r2SCAN with HSE06 band edges run on AlN(000-1) covered by LaPt5 (remark: this method failed its lab check) finished: n-type Schottky barrier height = 3.52 eV, p-type Schottky barrier height = 2.09 eV
r2SCAN+rVV10 with HSE06 band edges run on face-centered cubic Pb(110)/hexagonal SrTa4O11(10-12) (remark: this method failed a lab check: a barrier's change between two metals on one substrate) finished: n-type Schottky barrier height = 1.20 eV, p-type Schottky barrier height = 3.72 eV
r2SCAN+rVV10 with HSE06 band edges run on cubic ScPt3(111)/hexagonal MoTe2(0001) (remark: this method failed a lab check: a barrier's change between two metals on one substrate) finished: n-type Schottky barrier height = 0.42 eV, p-type Schottky barrier height = 0.79 eV
r2SCAN with HSE06 band edges run on AlSb(110) covered by Ni3Sn4 (remark: this method failed its lab check) finished: n-type Schottky barrier height = 0.97 eV, p-type Schottky barrier height = 0.60 eV
r2SCAN with HSE06 band edges run on 6H-SiC(0001) covered by MoIr (remark: this method failed its lab check) finished: n-type Schottky barrier height = 0.81 eV, p-type Schottky barrier height = 2.10 eV
r2SCAN with HSE06 band edges run on AlGaN2(000-1) covered by Ta2Ni (remark: this method failed its lab check) finished: n-type Schottky barrier height = 2.37 eV, p-type Schottky barrier height = 1.81 eV
r2SCAN with HSE06 band edges run on InAlAs2(001) covered by NiP (remark: this method failed its lab check) finished: n-type Schottky barrier height = 0.67 eV, p-type Schottky barrier height = 0.69 eV
r2SCAN with hybrid band edges run on AlO0.6N0.6/1L-MoS2 insulator-semiconductor interface (remark: a learned potential made the glass; this method failed its lab check) finished: conduction band offset (CBO, AlO0.6N0.6 minus MoS2) = 1.846 eV, valence band offset (VBO, barrier for holes from MoS2 into AlO0.6N0.6) = 0.762 eV
r2SCAN with hybrid band edges run on amorphous Sc0.9Lu0.1O1.5 on GaN (remark: a learned potential made the glass; this method failed a lab check: barrier for electrons) finished: conduction band offset (CBO, Sc0.9Lu0.1O1.5 minus GaN) = 1.817 eV
r2SCAN+rVV10 with HSE06 band edges run on P6/mmm NdGa2(10-12) on Fm-3m SrSe(100) (remark: this method failed a lab check: a barrier's change between two metals on one substrate; 4f levels left out) finished: n-type Schottky barrier height = 0.89 eV, p-type Schottky barrier height = 2.05 eV
r2SCAN with HSE06 band edges run on β-Ga2O3(001) covered by TiRu (remark: this method failed its lab check) finished: n-type Schottky barrier height = 0.12 eV, p-type Schottky barrier height = 4.07 eV
r2SCAN+rVV10 with HSE06 band edges run on Na(110) on Na2O(111) (antifluorite structure) finished: n-type Schottky barrier height = 1.14 eV
r2SCAN with HSE06 band edges run on LaPt2 on GaN(10-10) (remark: this method failed its lab check) finished: n-type Schottky barrier height = 1.39 eV, p-type Schottky barrier height = 1.76 eV
r2SCAN with HSE06 band edges run on ZnTe(110) covered by ScIr2 (remark: this method failed its lab check) finished: n-type Schottky barrier height = 0.79 eV, p-type Schottky barrier height = 1.17 eV
r2SCAN+rVV10 with HSE06 band edges run on Chevrel-phase Mo3Te4(10-11)/orthorhombic CdP2(010) (remark: this method failed a lab check: a barrier's change between two metals on one substrate) finished: n-type Schottky barrier height = 1.80 eV, p-type Schottky barrier height = 0.32 eV
r2SCAN+rVV10 with HSE06 band edges run on bct In(001)/4H SiC(11-20) (remark: this method failed a lab check: a barrier's change between two metals on one substrate) finished: n-type Schottky barrier height = 1.56 eV, p-type Schottky barrier height = 1.58 eV